Calculated properties

AsBaCdF (No. 129), +2% strain applied along the [001] axis by r2SCAN → hole effective mass mh* harmonically averaged over directions 0.421 m₀, strain energy 1.182 meV/atom, σ_uniaxial (tensile > 0) 0.866 GPa